Calculated properties

orthorhombic Sr3ZnO4 (Cmmm)
functional: r²SCAN shifted to the HSE06 gap
photon energy at which the direct absorption coefficient reaches 1 μm⁻¹: 3.78 eV
calculated blueshift of the absorption onset from the bandgap: 0.27 eV
photon energy at which the direct absorption coefficient reaches 10 μm⁻¹: 4.71 eV
linear absorption coefficient (direct transitions, 589 nm): 0.00 per μm
ideal solar conversion efficiency of a 0.5 micron thick PV cell without phonon-assisted absorption: 0.6 %

rhombohedral ZnMnBr4 (R-3m)
functional: r²SCAN+U+rVV10
electron eff. mass (ab plane): 0.55 m0
electron effective mass along c: 40 m0